Crystal	Symmetry	Method	Result
PbTlK	Imma, #74	r²SCAN+rVV10	density 7.47 g/cc; E_compound − E_competing phases 58 meV per atom; E_coh 2.30 eV atom⁻¹; DOS at E_F 0.46 per eV per atom
PbGe2Se3	Ama2	r²SCAN+rVV10, at 0 K, by one route	spontaneous polarization P_s 61.6 μC/cm2
MoCoN2	R3m, #160	r²SCAN	calculated lowest direct bandgap 0.68 eV
Ni2Mg2LiSb2	R3m, #160	r²SCAN	density 5.96 g/cc; E_coh 3.21 eV atom⁻¹; DOS at E_F 0.241 per eV per atom